At the ωB97X-D3(BJ) level, gaseous CF2ClCF2Cl (name: 1,2-dichlorotetrafluoroethane) shows a r(C–Cl) of 1.754 Å, a r(C–F) of 1.337 Å and a C–C distance of 1.557 Å.